Simulation summary

According to DFT-PBEsol, ordered Mg0.5Cd0.5SnP2 [#82] ((001) biaxial strain, ε_∥ = +3%, ε_⊥ = 0) has a m_e* of 0.06 m_0.

According to DFT-PBE, SiO2 [#180] has a m_e* of 0.51 m_0. When SiO2 (amorphous) is measured, the electron mass is 0.5 m_e (film, tunnelling effective mass, thermally grown thin oxide, Fowler-Nordheim tunnelling).

At the GFN1-xTB (tight binding) level, ordered Sn0.125Si0.375Ge0.5 [#115] (uniaxial strain ∥ [001]: +1.6%, transverse dimensions constant) (remark: doubtful: the gap is so narrow that the bands may be inverted) shows a m_e* of 0.25 m_0.

At the DFT-PBEsol level, BiScAl2O6 (bismuth scandium aluminum oxide) [#14] (lattice parameters set to LuScAl2O6 values) shows a m_e* of 0.63 m_0.

According to optB88-vdW, ordered Sn0.25Ge0.25Si0.5O2 [#44] has a m_e* of 0.28 m_0.

According to DFT (r2SCAN), PdZnPb2O6 [R3] has a m_e* of 1.71 m_0.

According to DFT-PBEsol, ScYAl2O6 [R32] has a m_e* of 3.03 m_0.

At the DFT (LDA) level, MgGeN2 [#160] shows a m_e* of 0.14 m_0.

According to BLYP, BiIn2GaSe6 (bismuth indium gallium selenide) [#146] has a m_e* of 0.25 m_0.

According to DFT-PBEsol, ordered In0.5Al1.5O3 [#146] has a m_e* of 0.36 m_0.

At the PBEsol+D3(BJ) level, Ga5AlN6 (gallium aluminum nitride) [#156] shows a m_e* of 0.19 m_0.

At the GLLB-SC level, ordered Sc0.5Al0.5N [#156] shows a m_e* of 0.33 m_0.

At the DFT-PBE level, LiMnO2 (lithium manganese oxide) [#13] (sheared by +4.5% between the [001] and [010] axes) (remark: doubtful: the differences between the cells may be largely numerical noise or rounding) shows a m_e* of 1.65 m_0.

According to PBE+D3, LiCuS (lithium copper sulfide) [#194] (+1% isotropic strain within the (0001) plane) has a m_e* of 0.18 m_0.

At the DFT (r2SCAN) level, SnSi2Ge3 [#9] (+0.75% isotropic strain within the (001) plane) (remark: doubtful) shows a m_e* of 0.13 m_0.

According to DFT (LDA), matlockite-type BiOCl has a m_e* of 0.34 m_0.

At the DFT-PBEsol level, MgGaAlO4 (magnesium gallium aluminum oxide) [#74] (+1.5% isotropic strain within the (001) plane) shows a m_e* of 0.32 m_0.

At the vdW-DF-cx level, WO3 (tungsten oxide) [#221] (uniaxially strained by -1.5% along [001]) (remark: doubtful) shows a m_e* of 0.22 m_0. As measured, unstrained WO3 (P21/c) has an electron mass of 0.9 m_e (298 K, approximate value).

At the DFT (r2SCAN) level, Sr2OSe [#166] shows a m_e* of 0.46 m_0.

According to DFT-PBE, LaBiAl2O6 [I-42m] has a m_e* of 0.31 m_0.

At the PBEsol+D3 level, ordered Sn1.5Ge0.5SiN4 [#6] (uniaxially strained by -1% along [001]) shows a m_e* of 0.24 m_0.

According to r2SCAN+rVV10, ordered Sn0.5Ge0.5Se0.5Te0.5 [#26] has a m_e* of 0.23 m_0.

According to rSCAN, LaGe2TaO8 [#119] has a m_e* of 0.45 m_0.

At the DFT-PBE level, MgZrTa2O8 [Cm] (+2% biaxial strain in the (001) plane) shows a m_e* of 1.53 m_0.

According to DFT (LDA), GeBi2Sb2S7 [#156] has a m_e* of 0.21 m_0.

According to DFT (r2SCAN), ordered Hf0.5Zr0.5O2 [#12] has a m_e* of 2.73 m_0.

According to DFT-PBEsol, Pb3HgSe4 [R3m] has a m_e* of 0.13 m_0.

At the DFT-PBEsol level, a 2D sheet of GeSb2SeTe3 (uniaxial ε = -1% along the shortest lattice translation) (remark: doubtful: the gap is so narrow that the bands may be inverted) shows a m_e* of 0.10 m_0.

According to rev-vdW-DF2, NaLaHf2O6 [I-42m] has a m_e* of 1.51 m_0.

According to DFT-PBEsol, Te2MoO9 [#65] has a m_e* of 0.36 m_0.

At the DFT-PBEsol level, TiO2 (titanium oxide) [#137] (lattice parameters set to HfO2 values) shows a m_e* of 0.68 m_0. Measurements on unstrained TiO2 (anatase, I41/amd) find an electron mass of 1 m_e (smallest effective mass, slightly oxygen-deficient).

According to DFT-PBEsol, monoclinic HfO2 (+2% isotropic strain within the (001) plane) has a m_e* of 1.45 m_0.